{"formula": "rhombohedral LN", "sg": "#161", "case": "structure type LiNbO₃, tensile axis ∥ [2-1-10], other σ_ij = 0", "xc": "r2SCAN meta-GGA", "transverse strain ε_[01-10] under an applied tensile strain of 1% [%]": -0.2, "transverse strain ε_[01-10] under an applied tensile strain of 2.5% [%]": -0.5, "transverse strain ε_[01-10] under an applied tensile strain of 5% [%]": -0.8, "transverse strain ε_[01-10] under an applied tensile strain of 6.2% [%]": -0.9, "transverse strain ε_[01-10] under an applied tensile strain of 7.5% [%]": -1.0, "transverse strain ε_[01-10] under an applied tensile strain of 8.1% [%]": -1.0}
{"formula": "gallium(III) nitride", "sg": "#186", "case": "ordered alloy formed by replacing 1 out of every 6 Ga atoms with In, wurtzite-type, uncharged Ga₅InN₆ cell in space group P31m, [0001] tensile loading with all other stresses relaxed to zero", "xc": "r2SCAN meta-GGA", "transverse strain ε_[2-1-10] under an applied tensile strain of 1% [%]": -0.2, "transverse strain ε_[2-1-10] under an applied tensile strain of 2.5% [%]": -0.5, "transverse strain ε_[2-1-10] under an applied tensile strain of 5% [%]": -0.9, "transverse strain ε_[2-1-10] under an applied tensile strain of 7.5% [%]": -1.2, "transverse strain ε_[2-1-10] under an applied tensile strain of 10% [%]": -1.4, "transverse strain ε_[2-1-10] under an applied tensile strain of 12.5% [%]": -1.5}
{"formula": "cubic gallium(III) arsenide", "sg": "#216", "case": "uniaxial tension along [100] superimposed on a constant hydrostatic pressure of 8 GPa, other stress components relaxed, stress and strain relative to the hydrostatic state", "xc": "r2SCAN meta-GGA", "transverse strain perpendicular to the loading direction and to [010] at 15% tensile strain [%]": -4.2, "transverse strain perpendicular to the loading direction and to [010] at 17.5% tensile strain [%]": -4.7, "transverse strain perpendicular to the loading direction and to [010] at 20% tensile strain [%]": -5.2, "transverse strain perpendicular to the loading direction and to [010] at 22.5% tensile strain [%]": -5.6, "transverse strain perpendicular to the loading direction and to [010] at 25% tensile strain [%]": -6.2}
{"formula": "cubic tantalum metal", "sg": "#229", "case": "uniaxial tension along [100] superimposed on a constant hydrostatic pressure of 8 GPa, other stress components relaxed, stress and strain relative to the hydrostatic state", "xc": "r2SCAN meta-GGA", "transverse strain ε_[010] under an applied tensile strain of 1% [%]": -0.4, "transverse strain ε_[010] under an applied tensile strain of 2.5% [%]": -0.9, "transverse strain ε_[010] under an applied tensile strain of 5% [%]": -1.7, "transverse strain ε_[010] under an applied tensile strain of 7.5% [%]": -2.6, "transverse strain ε_[010] under an applied tensile strain of 10% [%]": -3.4, "transverse strain ε_[010] under an applied tensile strain of 12.5% [%]": -4.2}
{"formula": "C", "sg": "Fd-3m", "case": "ordered alloy with Sn on 1 of 16 C sites, neutral C15Sn cell of symmetry F-43m, in tension along [111], other stresses relaxed", "xc": "r2SCAN meta-GGA", "transverse strain perpendicular to the loading direction and to [1-10] at 6.2% tensile strain [%]": -1.6, "transverse strain perpendicular to the loading direction and to [1-10] at 7.5% tensile strain [%]": -1.9}
{"formula": "hexagonal tantalum mononitride", "sg": "#187", "case": "WC structure, uniaxial tensile stress along [2-1-10] superimposed on a constant 2 GPa hydrostatic tension, stress and strain measured from the hydrostatically prestressed state", "xc": "r2SCAN meta-GGA", "transverse strain perpendicular to the loading direction and to [0001] at 1% tensile strain [%]": -0.3, "transverse strain perpendicular to the loading direction and to [0001] at 2.5% tensile strain [%]": -0.7, "transverse strain perpendicular to the loading direction and to [0001] at 5% tensile strain [%]": -1.3, "transverse strain perpendicular to the loading direction and to [0001] at 7.5% tensile strain [%]": -1.9, "transverse strain perpendicular to the loading direction and to [0001] at 10% tensile strain [%]": -2.6, "transverse strain perpendicular to the loading direction and to [0001] at 12.5% tensile strain [%]": -3.1}
{"formula": "cubic aluminum", "sg": "#225", "case": "[110] compression with full transverse and shear relaxation", "xc": "r2SCAN meta-GGA", "remark": "past the peak, where the crystal may have given way; past the first instability in r2SCAN", "lateral strain in the [001] direction at 25.5% axial compression [%]": -4.0}
{"formula": "LiTaO3", "sg": "R3c", "case": "LiNbO3-type structure, in compression along [10-10], other stresses relaxed", "xc": "r2SCAN meta-GGA", "lateral strain ε_lat normal to the plane containing the load axis and [-12-10] at 12% longitudinal compressive strain [%]": 3.9, "lateral strain ε_lat normal to the plane containing the load axis and [-12-10] at 14% longitudinal compressive strain [%]": 4.6, "lateral strain ε_lat normal to the plane containing the load axis and [-12-10] at 16% longitudinal compressive strain [%]": 5.4}
{"formula": "orthorhombic nickel monosilicide", "sg": "#62", "case": "MnP-type phase, cell edges b < a < c, stretched along [101] with zero transverse and shear stresses", "xc": "r2SCAN meta-GGA", "remark": "past the peak, where the crystal may have given way", "transverse strain ε_[010] under an applied tensile strain of 4.1% [%]": -4.6}
{"formula": "AlN", "sg": "P63mc", "case": "ordered alloy with Sn on 1 of 8 Al sites, wurtzite structure, neutral Al7SnN8 cell of symmetry P3m1, in tension along [0001], other stresses relaxed", "xc": "r2SCAN meta-GGA", "remark": "run without spin, though a magnetic state lies lower at the highest stress", "transverse strain perpendicular to the loading direction and to [2-1-10] at 1% tensile strain [%]": -0.2, "transverse strain perpendicular to the loading direction and to [2-1-10] at 2.5% tensile strain [%]": -0.5, "transverse strain perpendicular to the loading direction and to [2-1-10] at 5% tensile strain [%]": -1.0, "transverse strain perpendicular to the loading direction and to [2-1-10] at 7.5% tensile strain [%]": -1.2, "transverse strain perpendicular to the loading direction and to [2-1-10] at 10% tensile strain [%]": -1.5, "transverse strain perpendicular to the loading direction and to [2-1-10] at 11.2% tensile strain [%]": -1.6}
{"formula": "SiO2", "sg": "P3121", "case": "α-quartz structure, in compression along [10-10], other stresses relaxed", "xc": "r2SCAN meta-GGA", "lateral strain ε_lat normal to the plane containing the load axis and [-12-10] at 23% longitudinal compressive strain [%]": 6.1, "lateral strain ε_lat normal to the plane containing the load axis and [-12-10] at 24% longitudinal compressive strain [%]": 7.5}
{"formula": "hexagonal silicon nitride", "sg": "#176", "case": "beta-Si₃N₄ structure type, [2-1-10] compression test, cell otherwise relaxed", "xc": "r2SCAN meta-GGA", "remark": "the structure may change to another form before the highest stress", "lateral strain ε_lat normal to the plane containing the load axis and [0001] at 14.5% longitudinal compressive strain [%]": 5.6, "lateral strain ε_lat normal to the plane containing the load axis and [0001] at 14.8% longitudinal compressive strain [%]": 5.5, "lateral strain ε_lat normal to the plane containing the load axis and [0001] at 15% longitudinal compressive strain [%]": 5.7, "lateral strain ε_lat normal to the plane containing the load axis and [0001] at 15.2% longitudinal compressive strain [%]": 5.7, "lateral strain ε_lat normal to the plane containing the load axis and [0001] at 15.5% longitudinal compressive strain [%]": 5.8, "lateral strain ε_lat normal to the plane containing the load axis and [0001] at 15.8% longitudinal compressive strain [%]": 5.8}